Task: estimate the PET-MAD-S 1.6 (machine-learned potential) result for ordered InP0.75Sb0.25 [#38] ((100) plane strained biaxially by -0.75%).
Answer: E_strain 1.068 meV/atom and average of the two in-plane principal stresses (tension taken as positive) -0.812 GPa

Q: What does DFT-PBEsol give for Na2LiTaS4 [P-42m] (+1% uniaxial strain along [100])?
A: The E_strain is 0.270 meV/atom and the σ (uniaxial, tension positive) is 0.241 GPa.

Q: What does DFT-PBEsol give for Sc3In2GaN6 [P3m1] (+2.25% shear strain between [1-100] and [0001])?
A: The E_strain is 1.111 meV/atom and the τ is 1.121 GPa.

Q: What does SOGGA give for CdZn4Se4Te [#160] ((11-20) plane strained biaxially by +0.8%)?
A: The E_strain is 0.807 meV/atom and the average of the two in-plane principal stresses (tension taken as positive) is 0.810 GPa.

Q: What does DFT-PBEsol give for LiC2HO2 [P-1] (+1.5% uniaxial strain along [100])?
A: The E_strain is 0.210 meV/atom and the σ (uniaxial, tension positive) is 0.505 GPa.

Task: estimate the DFT-PBEsol result for hcp gold (uniaxially strained by -0.5% along [11-20]) (remark: doubtful: the k-mesh, or the interpolation on it, may be too coarse).
Answer: E_strain 0.184 meV/atom and σ (uniaxial, tension positive) -0.758 GPa

Q: What does DFT (r2SCAN) give for Ga4B2As3Sb3 [#156] ((0001) plane strained biaxially by +1.5%)?
A: The E_strain is 4.382 meV/atom and the average of the two in-plane principal stresses (tension taken as positive) is 2.023 GPa.

Task: estimate the PET-OMat-S (machine-learned potential) result for Ga2Se2Te [#109] ((100) plane strained biaxially by +4.5%).
Answer: E_strain 15.62 meV/atom and average of the two in-plane principal stresses (tension taken as positive) 1.802 GPa

Q: What does PBEsol+U give for NiPdAg2O4 [#10] ((001) plane strained biaxially by +2%)?
A: The E_strain is 4.820 meV/atom and the average of the two in-plane principal stresses (tension taken as positive) is 3.338 GPa.

Task: estimate the AM05 result for In3GaAl2N6 [P3m1] (-2.4% biaxial strain in the (0001) plane).
Answer: E_strain 15.48 meV/atom and average of the two in-plane principal stresses (tension taken as positive) -8.040 GPa

Q: What does rev-vdW-DF2 give for Pb4S2SeTe [#99] (uniaxially strained by +4.5% along [100])?
A: The E_strain is 9.792 meV/atom and the σ (uniaxial, tension positive) is 2.286 GPa.

Task: estimate the optB88-vdW result for beta-cristobalite silicon dioxide [#122] (uniaxially strained by -1% along [110]).
Answer: E_strain 0.175 meV/atom and σ (uniaxial, tension positive) -0.401 GPa

Q: What does DFT-PBEsol give for Ag2CdSnS4 [#6] (uniaxially strained by +3% along [100])?
A: The E_strain is 3.952 meV/atom and the σ (uniaxial, tension positive) is 1.809 GPa.

Task: estimate the DFT (r2SCAN) result for Ag4AuSn [#5] (-3.6% axial strain along [001] at fixed cross-section) (remark: doubtful).
Answer: E_strain 12.05 meV/atom

Q: What does PET-MAD-S 1.6+D3(BJ) (machine-learned potential) give for AgNCO [#11] (-4.5% axial strain along [100] at fixed cross-section)?
A: The E_strain is 3.374 meV/atom and the σ (uniaxial, tension positive) is -1.880 GPa.

Task: estimate the rigid-ion Morse (force field) result for cassiterite (stannic oxide) ((110) plane strained biaxially by +3.6%).
Answer: E_strain 44.77 meV/atom and average of the two in-plane principal stresses (tension taken as positive) 15.43 GPa